First-principles data

Formula	Space group	System	Method	Remark	Result
amorphous Si2N2O (1.7 NH2/nm², 3.4 OH/nm², 3.4 NH/nm²)	-	(dimethylamino)trimethylsilane adsorbed, 1.18 nm² cell	ωB97M-V//r2SCAN+rVV10	not checked against measurements; one patch of a glass that a learned potential made; the slab has a lower form	molecular adsorption energy (negative if bound) -0.83 eV
aniline adsorbed on chlorinated rutile TiO2(110), with 2.6 terminal Cl and 2.6 bridging Cl per nm²	-	coverage 0.87 per nm², intact	ωB97M-V//r2SCAN+rVV10	not checked against measurements; depends on the slab's thickness	binding energy to the surface (negative if bound) -1.82 eV
AlN	-	W-for-Al substitution (W_Al), charge +1, 2 unpaired electrons, no free-carrier scattering, averaged over directions	HSE06 (partly with r2SCAN force constants) + T-matrix and Boltzmann transport	the same calculation in r2SCAN missed its lab check on dopants that give free carriers; the defect's scattering is probably a little low; leaves out scattering by the defect's spin or reorientation	lattice thermal conductivity (LTC) with 1 × 10^17 defects/cm^3 at room temperature 336 W/m·K; kL (300 K, defect conc. 1e18 cm⁻³) 313 W/m·K; κL at room temperature with 1 × 10¹⁹ defects/cm³ 237 W/m·K; lattice thermal conductivity at room temperature for a defect concentration of 1 × 10²⁰ cm⁻³ 107 W/m·K; κph (T = 300 K, n_def = 1 × 10²¹ cm⁻³) 26.6 W/m·K
rutile-structured TiO2 with Al-for-Ti and F-for-O substitutions (1 and 1, respectively, per 8-f.u. supercell)	-	lowest arrangement found, (110) film clamped to the lattice of MoO2, space group P1, the ideal rutile cell's axes a ≤ b	PBEsol on r2SCAN+rVV10 geometries	not checked against measurements	mean Z*aa(Al) 3.40 e; average Born effective charge of Al along the b axis 3.42 e; mean Z*cc(Al) 3.86 e; mean Z*aa(Ti) 5.18 e; average Born effective charge of Ti along the b axis 5.10 e; mean Z*cc(Ti) 6.79 e
bare TiN(100)	-	reaction HfCl4 → HfCl3* + Cl* at a full inhibitor layer of ethanol (bound by EtOH → C2H5O* + ½ H2; 6.7 per nm²), less one molecule per cell,, 1.78 nm² cell	optB88-vdW//r2SCAN+rVV10	not checked against measurements	reaction energy with the products still adsorbed, referenced to the separated reactants -2.54 eV
Al3Ta	I4/mmm	D022 structure	PBEsol + defect scattering theory	not checked against measurements; only the initial slope, as a whole at.% may add far less; spin-orbit coupling would change it	vacancy resistivity per at.% of Al in excess of stoichiometry, dilute limit, for vacant Ta sites 97.9 uOhm cm
amorphous phase of In-Ga-Zn-O with 1:1:4 cation stoichiometry	-	O atom (bonded to 4 Zn; 3.19 Å from the defect) at an O vacancy (charge 0; the missing O was bonded to 2 Ga and 1 Zn; nearest metals Ga at 1.4 Å, Ga at 1.6 Å, Zn at 1.7 Å, Ga at 3.1 Å and Ga at 3.5 Å)	LAK on r2SCAN geometries	such values missed their lab check; a learned potential made the glass	¹⁷O C_Q -2.21 MHz
Ge	Fd-3m, cubic	in compression along [111], other stresses relaxed	r²SCAN	-	ΔV/V0 at a compressive strain of 12% -6.8 %; ΔV/V0 at a compressive strain of 14% -7.5 %; ΔV/V0 at a compressive strain of 16% -8.5 %; ΔV/V0 at a compressive strain of 17.4% -8.9 %; ΔV/V0 at a compressive strain of 18% -9.0 %; ΔV/V0 at a compressive strain of 19% -9.1 %
F on O's site in amorphous In-Zn oxide (In:Zn = 1:3)	-	charge +1, as a fluoride ion, with F bonded to In at 2.08 Å, In at 2.18 Å	r²SCAN	a learned potential made the glass	highest harmonic wavenumber of the defect with the host atoms frozen 434 cm^-1; AIM charge q(F) of that atom -0.78 e
amorphous In-Ga oxide (In:Ga = 3:1)	-	O atom (bonded to 2 In and 1 Ga; 3.44 Å from the defect) (the lower in coupling of 2 such) at an O vacancy (charge 0; the missing O was bonded to 1 In and 2 Ga; nearest metals Ga at 2.0 Å, In at 2.0 Å, Ga at 2.7 Å, Ga at 3.2 Å and In at 3.5 Å)	LAK on r2SCAN geometries	such values missed their lab check; a learned potential made the glass	¹⁷O C_Q 3.83 MHz
OsSi	Pm-3m, cubic	randomly distributed Si vacancies, 6.1 per 100 lattice sites, or 12% of the Si sites, atoms at rest, averaged over directions	LDA + Kubo-Greenwood on PBEsol geometries	not checked against measurements; spin-orbit coupling, which is left out, would probably raise it	residual electrical resistivity 26.1 uOhm cm; specific residual resistivity of the defects ρ0/c 4.3 μΩ cm per % of sites
free-standing (-111) slab of monoclinic (P21/c) Hf0.5Zr0.5O2 with 6 cation layers	-	Hf and Zr in alternate planes, 2×1 cell, bare	PBEsol on r2SCAN+rVV10 geometries	not checked against measurements	surface energy (mean of both faces) 1.13 J/m^2; E − E(bulk monoclinic P21/c) 257.6 meV per cation; absolute vacuum-level difference between the two surfaces 0.01 eV